With HSE, we obtain for In2AlGaSe4 (C2) (remark: doubtful: the cell and its end members may not have kept one structure) an energy of mixing from InGaSe2 and InAlSe2 in the C2/c structure of 1.205 meV/atom.